Compound & Symmetry & System & Theory & Remark & Result \\
\hline
Ge(110), with one H on each top Ge atom & - & etch step (*Ge)(*GeH)2Ge• + BCl3(g) → (*Ge)(*GeH)2GeCl + BCl2(g) (the dangling bond taking Cl from BCl3), 1.36 nm² cell & HSE06-D3(BJ)//r²SCAN+rVV10 & not checked against measurements; the product is barely a minimum & energy change on forming the adsorbed products from the separated reactants 0.92 eV; desorption energy of the gas-phase product 0.33 eV \\
non-crystalline Si₂N₂O & - & reaction Si-N + CH3OH → Si-OCH3 + H-N of one molecule with one Si-N bond, mean over 3 typical bonds & r²SCAN on r²SCAN+rVV10 geometries & barely checked against measurements; a learned potential made the glass; probably about 0.2 eV too low, to judge by coupled cluster on molecules; at some sites the attacked bond doesn't fully break; at some sites it includes the molecule's move from another atom, where it may react more easily & activation energy relative to the molecule's lowest-energy state next to the bond 1.97 eV \\
amorphous In-Ga-Zn oxide (In:Ga:Zn = 4:1:1) & - & 12 Ga atoms, defect-free, quenched sample 7 & DFT-r2SCAN & such values missed their lab check; a learned potential made the glass & overall mean magnitude of the ⁷¹Ga NMR quadrupolar coupling C_Q 15.7 MHz; mean absolute value of C_Q (eQV_zz/h) for ⁷¹Ga in the 9 GaO4 units 15.3 MHz; mean absolute value of C_Q (eQV_zz/h) for ⁷¹Ga in the 3 GaO5 units 16.9 MHz \\
non-crystalline In-Ga oxide of metal composition In:Ga = 1:2 & - & O atom (bonded to 2 In and 1 Ga; 3.31 Å from the defect) at an O vacancy holding one H (charge -1; as H on metal; the missing O was bonded to 2 In and 1 Ga; nearest metals In at 1.9 Å, In at 1.9 Å, Ga at 1.9 Å, In at 3.3 Å and Ga at 3.5 Å) & DFT-r2SCAN & not checked against measurements; a learned potential made the glass; metals trap two of the electrons, and in HSE06 such forms are almost never as stable as charge +1; without the cell's charged background, about 0.2 eV higher per unit of positive charge; with the core hole its sign may differ & initial-state contribution to the O 1s binding energy shift from the average over O atoms in the defect-free film -0.45 eV; initial-state O 1s core-level binding energy shift relative to the same atom in the defect-free structure -0.13 eV \\
orthorhombic CMo₂ & #60 & dissolved Sc, rich limits set by the pure elements or spontaneous vacancies, ignoring other compounds & optB86b-vdW on r²SCAN geometries & the same calculation in r2SCAN missed its lab check & Q (V_Mo mechanism, equilibrium, Mo-rich, from the most stable site) 5.36 eV; equilibrium activation energy for diffusion by the Mo vacancy mechanism, relative to its most stable site (C-rich limit) 5.08 eV \\
an As vacancy near the interface of Al2O3 on In-terminated InAs(001) & - & 2.0 Å into the InAs from interface 1, the upper cation-terminated (001) face of InAs against Al2O3 & HISS & one site in one model; a nearby site is lower; a lower state of another sort isn't counted; includes a wider rearrangement of the stack; the defect moves or rebonds away from this site; the same calculation in HSE06 missed its lab check & E_t − E_v (+3/+1), InAs 0.33 eV \\
IrAl3 & P63/mmc & Na3As-type structure, in tension along [10-10], other stresses relaxed & DFT-r2SCAN & - & ΔV/V_0 at 1% tensile strain 0.3 %; ΔV/V_0 at 2.5% tensile strain 0.8 %; ΔV/V_0 at 5% tensile strain 1.8 %; ΔV/V_0 at 7.5% tensile strain 3.0 %; ΔV/V_0 at 10% tensile strain 4.5 %; ΔV/V_0 at 12.5% tensile strain 5.9 % \\
reaction Al(N(CH3)2)3* → Al(N(CH3)2)2* + N(CH3)2* on Al/Ni-terminated NiAl(110) precovered with 21.9 Ni per nm² & - & 1.64 nm² cell & harmonic transition-state theory on optB88-vdW//rev-vdW-DF2 & the same calculation in rev-vdW-DF2 missed its lab check on clean surfaces' barriers; the program warned about an electronic state; may be too fast, as any rise to the separated fragments isn't counted & decadic logarithm of the forward rate coefficient in s⁻¹ at 200 °C 8.3; decadic logarithm of the forward rate coefficient in s⁻¹ at 300 °C 9.2; decadic logarithm of the forward rate coefficient in s⁻¹ at 400 °C 9.9; base-10 logarithm of the reactive sticking coefficient at 300 °C 0.0 \\
bare Rh(111) & - & band of the in-plane vibration of H bonded to three Rh (the lower in wavenumber of 2 such; one mode per cell) at the reacting site before the step NMe2* + H* → HNMe2 (earlier: HNMe2 dissociates at a bond to H), 1.0 nm² cell & rev-vdW-DF2 & not checked against measurements & integrated IR absorption intensity per cell, polarised along the surface normal 0.0 km/mol \\
the aqueous cleavage of the Si-N bond of Si(OSiH3)(NH2)2-NHSiH3 (a cluster model of silicon oxynitride) by water (helped by NH3) & - & 3 further explicit waters, etchant at 1 mol/L, associative path & LC-ωPBE-D3(BJ)/SMD//B3LYP-D4 & this method missed its lab check; probably overstates the barrier, as another protonated group would leave first; ωB97M-V's Si-N barriers are far below those from measured etch rates & activation free energy at 25 °C (largest rise from the reactants or any earlier minimum) 49.6 kJ/mol; log₁₀(k_TST/s⁻¹) per bond (25 °C, [etchant] = 1 M) 4.1 \\
reaction MoH2Cp2* → MoH2(cyclo[CCHCHCHCH])(Cp)* + H* on Mo(321) precovered with 10.8 O per nm² & - & 1.67 nm² cell & rev-vdW-DF2 & this method missed its lab check on clean surfaces' barriers; the barrier may be too low, as DFT didn't follow the whole path; the path may rise further; only an estimate, as no saddle converged & saddle-point energy with respect to the gaseous reactant -1.11 eV \\
O on C's site near the interface of nitrided SiO2 on the polar faces of 4H-SiC & - & 6.8 Å into the 4H-SiC from interface 1, the Si face, (0001), of 4H-SiC against nitrided SiO2 & DFT-HSE06 & one site in one model; shallow levels aren't counted & equilibrium charge state for E_F = E_VBM of 4H-SiC 2 e; equilibrium defect charge with E_F aligned to the bottom of the conduction band of 4H-SiC 0.00 e \\
2×1-reconstructed Si(001) with unrebonded SB steps, otherwise H-terminated & - & reaction SiCl3* + H* → SiCl2* + HCl(g) (elimination from an adsorbed fragment; the group's Cl leaves with the other site's H) at two neighbouring atoms of a step's edge (Si-SiCl3 and Si-H), 4.73 nm² cell & HSE06-D3(BJ)//r²SCAN+rVV10 & not checked against measurements & ΔE_r at the best site identified, products at infinite separation 2.31 eV \\
freestanding ZrO₂ membrane with (111) faces and 6 cation layers, derived from the monoclinic P21/c polymorph & - & bare, doped with 2 Al for Zr and 1 O vacancy per 49 Å² cell, dopants in the second cation layer & LDA on r²SCAN+rVV10 geometries & the same calculation in r2SCAN+rVV10 missed its lab check & E(Al in the given layer) − E(Al at the film center) -0.291 eV per Al \\
α-quartz O₂Si & #154 & Mg_Si-S_O complex, charge +1, spin 1/2, about C1 symmetry, nucleus: Si with 3 O at 1.59 to 1.61 Å and 1 S at 2.32 Å, 2.32 Å from the atom with the most spin & DFT-HSE06 & this charge is never the stable one; the isotropic part lacks core polarization & smallest-magnitude principal value of the ²⁹Si hyperfine tensor 14.0 MHz; ²⁹Si hyperfine parameter A_2 (principal values ordered by magnitude) 15.8 MHz; ²⁹Si A-tensor eigenvalue of greatest magnitude 17.5 MHz \\
cleavage of the Ge–Si bond by HF in water for the Ge(SiH₃)(OH)₂-SiH₃ cluster model of SiGe & - & 2 further explicit waters, etchant at 1 mol/L, direct path with no adduct & PBE0-D3(BJ)/SMD//B3LYP-D4 & this method missed its lab check; ωB97M-V's barriers for Ge and SiGe are far above those from measured etch rates & activation free energy at 25 °C (largest rise from the reactants or any earlier minimum) 157.2 kJ/mol; log₁₀(k_TST/s⁻¹) per bond (25 °C, [etchant] = 1 M) -14.7 \\
deposition of TiSi₂(s) from Ti(C₆H₆)₂(g) and 2 SiH₃Cl(g), releasing 2 C₆H₆(g), 2 H₂(g) and 2 HCl(g) & - & - & ωB97M-V with measured sublimation enthalpies and rev-vdW-DF2's formation energy of the solid & this method missed its lab check & ΔH(298 K) of reaction -1.29 eV \\
c-BN:Se (F-43m) with Se_N on 1.56% of N sites, 1.3×10²¹ cm⁻³ & - & periodic array of neutral dopants, at the undoped r2SCAN lattice, no spin-orbit coupling & TASK on r²SCAN geometries & not checked against measurements & free-electron count per dopant 1 \\
gaseous SiF2(NMe2) & - & name: (dimethylamido)difluorosilicon & binary-encounter-Bethe (BEB) theory on Hartree-Fock orbitals with an ωB97M-V threshold & this method missed its lab check & total electron-impact ionization cross section at the peak 11.4 Å² \\
clean Cu(111) & - & N atom (bonded to C and W) of intact adsorbed W(NtBu)2(NMe2)2, coverage 0.67 per nm² & r²SCAN ΔSCF on r²SCAN+rVV10 geometries & not checked against measurements & initial-state part of the N 1s shift (relative to N bonded to C and W in gaseous W(NtBu)2(NMe2)2, after adding the adsorbate-free surface's work function) 2.09 eV \\
Mo solute at the Σ9 (114)[11̄0] STGB in bcc W & - & substituting for W, 1.17 solute atoms per nm² & LAK + Landauer transport & the same calculation in r2SCAN missed its lab check on pure metals' clean boundaries; may not be converged & Δγ_GB (specific resistance change from the clean GB) 0 fΩ m²; RA product 1.55 fΩ m²; average reflection probability R 54.2 %; conductance per area from the Landauer formula 0.3505 ×10¹⁵ S/m² \\
gaseous CrBr2 & - & name: chromium dibromide & binary-encounter-Bethe (BEB) theory on G0W0 levels//ωB97X-D3(BJ) & not checked against measurements & total electron-impact ionization cross section at the peak 12.0 Å²; electron ionization (EI) cross-section peak energy 67 eV \\
monoclinic ZrO2 & P21/c & Ba on Zr's site, net spin 1 μB at charge +1 and 0 μB at charge 0 & DFT-HSE06 & the same atoms are lower as another defect; the host also self-traps holes; from an extrapolated curve; such barriers missed their lab check, and real ones can be far lower & hole capture barrier E_b (classical, CCD, initial charge state q = 0) 0.04 eV; ΔE_b for h⁺ capture (Marcus), initial charge state 0 0.06 eV \\
gaseous Ge(SiH3)4 & - & name: tetrakis(silyl)germane & binary-encounter-Bethe (BEB) theory on G0W0 levels//ωB97X-D3(BJ) & this method missed its lab check & total electron-impact ionization cross section at the peak 23.1 Å² \\
m-HfO₂ & - & point defect Cu_Hf, charge -2, 1 unpaired electron, Cu relaxed off the site, no free-carrier scattering, 1e20 defects/cm³, averaged over directions & HSE06 (partly with r²SCAN force constants) + T-matrix and Boltzmann transport & the same calculation in r2SCAN missed its lab check on dopants that give free carriers; the defect's scattering is probably a little low; leaves out scattering by the defect's spin or reorientation; the host's anharmonic force constants fit less well than usual & phonon thermal conductivity degradation (T = 300 K) 20 %; extra thermal resistivity at T = 300 K 19 m K/kW \\
zb-ZnS(110) at one H₂S per top-layer Zn, with 1/3 of the H₂S dissociated into SH and H & - & reaction S-H* + Si2Cl6 → S-Si(SiCl3)Cl2* + HCl (first ligand exchange; SiCl3 = trichlorosilyl), 1.22 nm² cell & transition-state theory on ωB97M-V//r²SCAN+rVV10 & r2SCAN+rVV10 missed its lab check on barriers; the reference surface relaxed to a lower form & log10 of the rate constant in s⁻¹ from the adsorbed state at 300 °C 5.6; log10 of the rate constant in s⁻¹ from the adsorbed state at 400 °C 6.5 \\
adsorbed 6-atom Co cluster on the clean hexagonal La₂O₃ (0001) facet & - & lowest flat-lying form & r²SCAN+rVV10 & - & shortest intracluster Co–Co distance 2.29 Å; closest contact with a surface O atom 1.93 Å; net Bader charge of the cluster 0.44 e; μ_spin(cluster), Hirshfeld 11.9 Bohr magnetons; adhesion energy relative to the free cluster frozen in its supported geometry (positive = bound) 6.86 eV \\
[Hf(H₃SiO₄)₂(H₂O)₆]²⁺(aq) & - & dodecahedral, singlet, ligand bound by 2 O, protonated at O ×6; ligand, in any protonation state: silicate & B3LYP-D4/C-PCM with 12 explicit outer waters & - & mean hafnium–ligand oxygen bond length 2.006 Å; d_avg(Hf–OH₂) 2.334 Å; hydrogen-bond number N_HB (donor: solute, acceptor: outer waters) 15; number of H-bonds accepted from outer-shell waters 3 \\
layer of adsorbed CH₃CH(CH₂)CH₃ on aluminum-terminated Ni₂Al₃ (101̄1) & - & 1.21 nm² cell & rev-vdW-DF2 & - & eΦ at an adsorbate coverage of 0.8 per nm² 3.76 eV; Bader net charge per adsorbed species (mean) at 0.8/nm² -0.79 e; eΦ at an adsorbate coverage of 1.7 per nm² 3.69 eV; Bader net charge per adsorbed species (mean) at 1.7/nm² -0.79 e; eΦ at an adsorbate coverage of 2.5 per nm² 3.77 eV; Bader net charge per adsorbed species (mean) at 2.5/nm² -0.77 e \\
the gas-phase protolysis CoCl2 + HCOOH → Co(HCOO)Cl + HCl & - & - & PBE0-D3(BJ)//ωB97X-D3(BJ) & the same calculation in ωB97M-V missed its lab check on activation energies; the saddle lies below the separated products & enthalpy of activation at 298 K relative to the separated reactants on the quartet path -26.0 kJ/mol \\
ordered Hf₀.₅Zr₀.₅O₂ & #7 & Y_Hf-V_O complex, polar orthorhombic phase, Hf and Zr in alternate (001) planes, charge 0, spin 1/2, on the O site with 2 Hf and 1 Zr at a mean 2.11 Å, about C1 symmetry, nucleus: Zr with 6 O at 2.03 to 2.22 Å, with the most spin & PBEsol on HSE06 geometries & the isotropic part lacks core polarization & b(⁹¹Zr) (axial hf coupling, A∥ = a + 2b) -12.7 MHz \\
an interstitial O2 molecule in amorphous Ga-Zn oxide (Ga:Zn = 2:1) & - & mean over sites beside voids & HSE06 (relaxed in HSE06) & a learned potential made the glass; not checked against measurements, and a related check on crystals missed & (0/2-) defect level below the bottom of the conduction band 0.95 eV; (0/-) defect level below the bottom of the conduction band 1.01 eV; (-/2-) defect level below the bottom of the conduction band 0.88 eV \\